DFT results

r²SCAN on HSE06 geometries run on 4H-SiC, O-Ti pair (O_C–Ti_Si), 4H polytype, charge -1, spin 1/2, on the hexagonal site of C and the quasi-cubic site of Si, about Cs symmetry, nucleus: Si with 4 C at 1.84 to 1.91 Å, 3.34 Å from the atom with the most spin, mean of 2 alike finished: atomic spin population (Voronoi partitioning) = 0.006 electrons